## Zr2AlSi2, thin (100)-oriented layer, ~8 Å thick, indexed on the ordered crystal's axes, outermost Al replaced by Sn
HSE results
density of states within about 0.2 eV of the Fermi level: 0.323 states/eV per atom

## HfZrTi2Si8 [Pmm2], Lu substituting for Zr, 1 in 4
HSE results
density of states within about 0.4 eV of the Fermi level: 0.192 states/eV per atom